Simulation summary

| formula | space group | system | functional | remark | (+2/+1) thermodynamic transition level above the valence band edge [eV] | (+2/+1) thermodynamic transition level below the conduction band edge [eV] |
|---|---|---|---|---|---|---|
| α-Al2O3 | R-3c | Be on Al's site, net spin 3 μB at charge +2 and 2 μB at charge +1 | HISS | the spin is unsure; this method missed its lab check | 0.89 | 8.55 |